Simulation summary

HgZnSeTe (space group #156), ε_biax = +3% in the (11-20) plane, all other strains zero; PET-OMat-S (machine-learned potential); E_strain 15.49 meV/atom; mean in-plane stress (negative in compression) 2.563 GPa
HfPtSe4 (space group #10), (100)-plane biaxial strain: +1%; rVV10; E_strain 1.616 meV/atom; mean in-plane stress (negative in compression) 1.070 GPa